First-principles data

compound	system	method	remark	mean bond distance around Sr [Å]	minimum Sr bond distance d_min [Å]	Sr effective coordination number	largest strontium shift from the ideal position [Å]	mean bond distance around Ti [Å]	minimum Ti bond distance d_min [Å]
vacancy-containing SrTiO3 perovskite (1 Ti-site and 2 O-site vacancies in 4 formula units)	most stable of the configurations tested, unstressed, P1 space group	r²SCAN+rVV10	not checked against measurements	2.665	2.405	8.2	0.29	1.893	1.726